Computed values

Compound & Space group & Case & Method & Remark & Result \\
\hline
the reaction AlCpI* → Al(Cp)* + I* on Al/Ni-terminated NiAl(110) & - & - & rev-vdW-DF2 & this method puts whole depositions too far uphill & reaction energy at infinite separation of the adsorbed species -0.51 eV \\
fluorite-type CoSi₂ & Fm3̄m, No. 225 & vacancy-mediated Ag diffusion on the Co sublattice, path: the lowest for long-range travel & RPBE & not checked against measurements & minimum eigenvalue of ΔPij = Pij(saddle) − ⟨Pij(ground state)⟩, averaged over orientations, P being the elastic dipole tensor (positive for expansion) 2.8 eV; middle eigenvalue of ΔP = P_saddle − ⟨P_ground state⟩, with ⟨ ⟩ the average over orientations (positive for lattice expansion) 5.1 eV; largest eigenvalue of ΔPij = Pij(saddle) − ⟨Pij(ground state)⟩ averaged over orientations (positive for lattice expansion) 8.6 eV \\
polar orthorhombic (Pca21) ZrO2 with La on 12.5% of the cation sites and Ta on 12.5% of the cation sites & - & stress-free, one quasi-random Zr24La4Ta4O64 cell, uniform polarization reversal through the tetragonal structure & HSE06 on r2SCAN+rVV10 geometries & not checked against measurements; the polar phase is strongly distorted & transition-state energy for polarization switching, relative to the initial polar state 25.9 meV per formula unit \\
fluorite-type NiSi₂ & - & Hf incorporated on the Ni sublattice & DFT (PBEsol) & not checked against measurements & change in defect formation energy at -1.5% volumetric strain under hydrostatic deformation 304 meV; change in defect formation energy at +1.5% volumetric strain under hydrostatic deformation -300 meV; formation energy shift under -2% in-plane biaxial strain on (001) 210 meV; formation energy shift under +2% in-plane biaxial strain on (001) -288 meV; strain-induced shift in formation energy, uniaxial stress along [100], ε = -1% 16 meV; strain-induced shift in formation energy, uniaxial stress along [100], ε = +1% -47 meV \\
V_O–N complex near the a-SiO₂/a-InGaZnO₄ interface, model 2 & - & z = 1.3 Å into amorphous InGaZnO₄, with z = 0 at interface 2 & HISS & one site in one model; includes a wider rearrangement of the stack; not checked against measurements & E_bind of N (isolated-atom reference, positive = stable against loss of the atom), EF at the amorphous InGaZnO₄ CBM 4.79 eV \\
clean Si(001)-2×1 at an in-plane strain of −1.5% & - & reaction SiH4(g) → SiH3* + H* (dissociative adsorption) at the two atoms of one dimer (bare Si and bare Si), surface supercell of 2.29 nm² & r2SCAN+rVV10 & - & ZPE shift of the forward reaction barrier, from the adsorbed state -0.02 eV; ZPE correction to the transition state energy, referenced to the separated reactants 0.02 eV; zero-point correction to E_ads before reaction 0.04 eV; zero-point correction to ΔE_rxn, from the separated reactants to the product 0.06 eV \\
H + HfCl₄ → HCl + HfCl₃ (abstraction, gas phase) & - & - & transition-state theory with Eckart tunneling on PBE0-D3(BJ)//ωB97X-D3(BJ) & not checked against measurements; strong spin-orbit coupling is left out & log₁₀ of the rate coefficient in cm³ molecule⁻¹ s⁻¹ at 100 °C in the high-pressure limit -19.5; log₁₀ of the rate coefficient in cm³ molecule⁻¹ s⁻¹ at 200 °C in the high-pressure limit -17.4; log₁₀ of the rate coefficient in cm³ molecule⁻¹ s⁻¹ at 300 °C in the high-pressure limit -16.0; log₁₀ of the rate coefficient in cm³ molecule⁻¹ s⁻¹ at 400 °C in the high-pressure limit -15.0 \\
W–O bond scission on electron attachment to gas-phase WO giving W⁻ and neutral O & - & - & ωB97M-V//ωB97X-D3(BJ) & not checked against measurements; includes a large, rough spin-orbit shift; a ground state's spin is unsure & thermochemical onset at 0 K 6.25 eV \\
bixbyite In₂O₃ & - & interstitial F, in the q = -1 charge state & r2SCAN meta-GGA & - & shortest F–In distance around F (×3) 2.24 Å; harmonic fluorine–indium stretch constant for the 3 closest indium atoms 3.0 eV/Å²; interatomic distance r(F–In) to the 4th closest In atom 2.42 Å; F–In stretching force constant for the 4th nearest In atom 0.1 eV/Å²; shortest F–O distance around F (×3) 2.45 Å; harmonic fluorine–oxygen stretch constant for the 3 closest oxygen atoms 4.3 eV/Å² \\
substitutional Mg on the Al site at the 180° domain wall lying in the (101̄0) plane of wurtzite AlN & - & IDB* in the zigzag orientation, -2% equibiaxial strain transverse to the polarization, -1 charge state, 92 Å² of boundary per defect & r2SCAN on r2SCAN+rVV10 geometries & not checked against measurements; uncorrected for its images' field, which can attract the wall & abs(E_domain 1 − E_domain 2) of the defect 0.000 eV \\
amorphous In-Ga oxide (In:Ga = 2:1) & - & In atom (bonded to 5 O at 2.03 to 2.45 Å), defect-free, quenched sample 1 & r2SCAN meta-GGA & such values missed their lab check, which had only other elements; a learned potential made the glass & quadrupole coupling constant C_Q of ¹¹⁵In 183 MHz; asymmetry parameter η of the electric field gradient tensor 0.40 \\
gaseous Zn(OSiMe3) & - & name: (trimethylsiloxo)zinc & ωB97X-D3(BJ) & - & Zn–O separation 1.803 Å \\
amorphous organosilica (SiCOH) with a quarter of its siloxane linkages replaced by Si-CH₂-Si (represented by Si₃₂C₁₆O₄₈H₃₂) & - & reaction Si-C + HCl → Si-Cl + H-C of one molecule with one Si-C bond, via the lowest-energy TS located among the bonds studied & rev-vdW-DF2 on r2SCAN+rVV10 geometries & barely checked against measurements; the glass is a bond-switching model; probably about 0.2 eV too low, to judge by coupled cluster on molecules & activation barrier ΔE‡ referenced to the molecule's most stable precursor state at the bond 1.32 eV \\
gaseous Ga(iPr) & - & name: isopropylgallium & B2GP-PLYP-D3(BJ)//ωB97X-D3(BJ) & not checked against measurements & IE_ad 7.01 eV \\
transition state (TS) of NH₃(g) + SiH(OSiH₃)₃(g) → H₂(g) + Si(NH₂)(OSiH₃)₃(g) & - & singlet path; second reactant: a molecular model of a hydride; surface modeled: silica & ωB97X-D3(BJ) & - & imag. freq. (abs. value) 927 cm-1; Hirshfeld charge of the first reactant fragment 0.28 e \\
dissociative ionization of gas-phase InHBr by electron impact to give InH⁺ + Br + 2e⁻ & - & - & B2GP-PLYP-D3(BJ)//ωB97X-D3(BJ) & not checked against measurements & thermochemical onset at 0 K 10.14 eV \\